First-principles data

MACE-MPA-0 (machine-learned potential) predicts that ScNiPdIn [F-43m] has a bulk modulus of 107 GPa.
r2SCAN+D3(BJ) gives HfSn2Te6 [P-3m1] a volume of 32.2 Å³ per atom.
DFT (r2SCAN) predicts that ordered Ta<sub>0.5</sub>Nb<sub>0.5</sub>Zn [P4/mmm] has a resistivity at 300 K of 12.0 μΩ cm.
r2SCAN+SOC predicts that BaSrZn [P4/mmm] has a density of states within about 0.2 eV of the Fermi level of 0.905 states/eV per atom.
r2SCAN+D3(BJ) predicts that δ-GaSe [P63mc] (+2% uniaxial strain along [1-100], other dimensions held) has a lowest optical phonon at the zone centre (negative if imaginary) of 11.67 cm⁻¹.
DFT (PBEsol) gives half-Heusler MgPtSb (remark: without LO-TO splitting) a highest zone-center phonon frequency of 241 cm⁻¹.
r2SCAN+SOC predicts that LaPtSiN [P4/nmm] has a formation energy of -1.36 eV per atom.
optB88-vdW predicts that K<sub>2</sub>RhO<sub>2</sub>F [P-3m1] (remark: doubtful) has a mean electron effective mass of 4.99 electron masses.
DFT (r2SCAN) predicts that GeSbAs2 [Cm] has a density of states within about 0.2 eV of the Fermi level of 0.292 states/eV per atom and a mean Fermi velocity of 8.031 10⁵ m/s.
r2SCAN+SOC predicts that Zr<sub>2</sub>PdAs<sub>3</sub> [P-4m2] has a formation energy of -0.94 eV per atom.
AM05 predicts that MnCaSe2 [R-3m] (remark: not the ground state) has a largest spin moment on one atom of 4.308 μB.
DFT (r2SCAN) predicts that NaYRuH6 [F-43m] has a volume of 9.5 Å³ per atom.
SevenNet-0 (machine-learned potential) predicts that BaYbB<sub>2</sub>O<sub>6</sub> [R-3] has a formation energy of -2.50 eV per atom.
PBEsol+SOC predicts that GdNiAs [P63/mmc] (on the lattice of LaNiAs) has a net magnetic moment of 2.36 μB per atom.
In the lab, WS2 (R3m) shows an optical gap of 2.07 eV (3R). r2SCAN+D3(BJ)+SOC gives rhombohedral WS<sub>2</sub> a calculated band gap of 1.01 eV.
PET-OMAD-S (machine-learned potential) gives In<sub>2</sub>B<sub>2</sub>P<sub>3</sub>Sb [R3m] a volume of 19.7 Å³ per atom.
EAM (force field) predicts that Zr<sub>2</sub>PdAu [P4/mmm] has a lowest optical phonon at the zone centre (negative if imaginary) of 77.76 cm⁻¹.
HSE06+D3 gives TeAsCl [P6<sub>3</sub>mc] (ε_[1-100] = -1.2%, uniaxial) a volume of 26.6 Å³ per atom.
HSE12s gives full-Heusler MnCo<sub>2</sub>Al (ε<sub>biax</sub> = +1.6% in the (001) plane, all other strains zero) a density of states within about 0.2 eV of the Fermi level of 0.257 states/eV per atom, a spin polarisation near the Fermi level of -7.08 % and a largest spin moment on one atom of 4.315 μB.
DD-RSH-CAM gives Cs4TlI4Cl [I4] (+1.6% uniaxial strain along [100], other dimensions held) a calculated band gap of 6.20 eV.
HSE06+BSE predicts that double perovskite LiLa<sub>2</sub>TaO<sub>6</sub> (remark: doubtful) has a binding energy of the lowest direct exciton of 0.841 eV, an energy of the lowest bright exciton of 4.956 eV and a refractive index at 589 nm with excitons of 2.187.
DFT (PBEsol) gives Ba2SrMg6N6 [P-31m] a longitudinal speed of sound in a polycrystal of 6.463 km/s, a transverse speed of sound in a polycrystal of 3.877 km/s and an elastic Debye temperature of 516.3 K.
DFT (r2SCAN) gives TiRh2Zn [Pmmm] a formation energy of -0.82 eV per atom.
SevenNet-l3i5 (machine-learned potential) gives AgLiHgSiTe4 [I-4] a formation energy of -0.31 eV per atom.
GFN1-xTB (tight binding) predicts that TiSi4C5 [I-4] has a volume of 11.3 Å³ per atom.
DFT (PBEsol) predicts that LaLuScCd<sub>3</sub> [I4/mmm] has a lowest optical phonon at the zone centre (negative if imaginary) of 37.78 cm⁻¹.
TASK predicts that Pb<sub>4</sub>SnS<sub>3</sub>Te<sub>2</sub> [Imm2] (remark: doubtful: the cells may differ in a second way, such as a distortion that only some of them made, so their differences needn't come from the stated change) has a mean electron effective mass of 0.20 electron masses.
DFT (r2SCAN) predicts that ordered Cd<sub>0.6</sub>Zn<sub>0.2</sub>Hg<sub>0.2</sub>Se<sub>0.8</sub>Te<sub>0.2</sub> [Cm] has a mean electron effective mass of 0.07 electron masses.
DFT (PBEsol) gives Ba<sub>2</sub>HfS<sub>4</sub> [I4/mmm] a calculated band gap of 0.68 eV.
r2SCANh predicts that Cs<sub>4</sub>ZnAsP [R3m] has a volume of 44.5 Å³ per atom.
BEEF-vdW gives Cd3PbSTe3 [P3m1] a hole mass (harmonic mean over directions) of 0.372 m_e.
PET-OMat-S (machine-learned potential) gives Pb2FeWO6 [Fm-3m] (remark: without LO-TO splitting) a highest zone-center phonon frequency of 831 cm⁻¹.